Simulation summary

Q: What does r2SCAN with HSE06 band edges give for a V_Pt center in BiCuPtS3 (space group P212121, #19) (growth conditions giving the lowest defect formation energy)?
A: The E_form (EF at midgap) is 1.32 eV.

Q: What does PBE0 give for the (C_N + C_N) complex in β-trisilicon tetranitride?
A: The (2−/0) thermodynamic transition level above the valence band edge is 3.78 eV.

Q: What does hybrid DFT (HSE06) give for an In_C center in 4H-carborundum (on the 2b lattice site, (x, y, z) = (1/3, 2/3, 0.44)) (remark: further charges may be stable)?
A: The zero-phonon line for hole capture in charge state -1 is 2.07 eV, the structural relaxation energy after a defect of charge -1 captures a hole is 0.34 eV, the average phonon energy ⟨ħω⟩ for hole trapping at a defect of charge -1 is 82 meV, the lower-bound estimate of the Huang–Rhys parameter S for hole trapping in charge state -1 is 4.1, the classical nonradiative hole-trapping barrier (defect charge -1 before capture) is 2.25 eV and the luminescence peak if a centre of charge -1 captures a hole radiatively is 1.74 eV.

Task: estimate the hybrid DFT (HSE06) result for a randomly mixed alloy of Ge0.875Pb0.125Se (space group Pnma, #62).
Answer: bandgap calculated with spin–orbit coupling (SOC) 1.35 eV and computed direct band gap 1.47 eV

Task: estimate the DFT (r2SCAN) result for the (100) surface of YRhO3 (space group Pnma) (ending in 2 O over Y).
Answer: energy of filled surface states above the top of the valence band 0.13 eV, surface LUMO depth below the bulk conduction band minimum 0.54 eV and mean of the two principal surface stresses (tension positive) 0.7 N/m

Task: estimate the PBE0 result for the (F_O + H_i) complex in HfO2 (hafnium(IV) oxide) (space group Pca21, #29).
Answer: E_bind for (F_O-H_i)[2+] formed from F_O[+] + H_i[+] (isolated defects minus complex) -0.10 eV, E_bind for (F_O-H_i)[0] formed from F_O[+] + H_i[−] (isolated defects minus complex) 0.38 eV and E_bind for (F_O-H_i)[2−] formed from F_O[−] + H_i[−] (isolated defects minus complex) 0.74 eV

Q: What does RPA+ on r2SCAN's orbitals give for Mo migration by the interstitial mechanism in ZnTe (zinc-blende, charge 0) (remark: The search reached its limit of time before it had tried every likely hop, so a lower path is likelier than usual; At the highest saddle the closed shell isn't the lowest electronic state; If the spin changes on the way, to 4 unpaired electrons, the barrier in r2SCAN could be as low as 0.58 eV; If the spin changes on the way, to 4 unpaired electrons, the barrier in HSE06 could be as low as 0.59 eV; If the spin changes on the way, to 2 unpaired electrons, the barrier in r2SCAN in the smaller cell could be as low as 1.16 eV; this method missed its lab check)?
A: The E_mig for diffusion in three dimensions is 1.99 eV.

Q: What does DFT (r2SCAN) give for the (010) face of La2Zn2O5 (space group Pnma, #62) (O-terminated, with La beneath, from the bulk band edges)?
A: The E_vac − E_CBM is 0.85 eV.

Q: What does r2SCAN with HSE06 band edges give for Nb on Mo's site in LiInMo3O8 (space group P3m1)?
A: The zero-phonon line for hole capture in charge state -1 is 1.58 eV, the structural relaxation energy after a defect of charge -1 captures a hole is 0.52 eV, the average phonon energy ⟨ħω⟩ for hole trapping at a defect of charge -1 is 64 meV, the lower-bound estimate of the Huang–Rhys parameter S for hole trapping in charge state -1 is 8.0, the classical nonradiative hole-trapping barrier (defect charge -1 before capture) is 0.55 eV and the luminescence peak if a centre of charge -1 captures a hole radiatively is 1.06 eV.

Task: estimate the r2SCAN with HSE06 band edges result for a P_Si center in chalcopyrite beryllium silicon nitride (growth conditions giving the lowest defect formation energy).
Answer: formation energy in the +1 charge state with the Fermi level at the valence band maximum -3.00 eV and formation energy in the 0 charge state with the Fermi level at the valence band maximum 1.79 eV

Q: What does r2SCAN with HSE06 band edges give for a Mg_Y center in Y4N2S3 (space group Pnnm, #58) (4g (0.21, 0.44, 0)) (remark: further charges may be stable)?
A: The free-to-bound emission linewidth at 300 K (electron capture in charge state 0) is 0.48 eV.

Q: What does r2SCAN+rVV10 with HSE06 band edges give for a Mg_In center in orthorhombic lithium selenoindate (growth conditions giving the lowest defect formation energy)?
A: The formation energy in the +1 charge state with the Fermi level at the valence band maximum is 0.82 eV, the formation energy in the 0 charge state with the Fermi level at the valence band maximum is 1.14 eV and the formation energy in the -1 charge state with the Fermi level at the valence band maximum is 1.69 eV.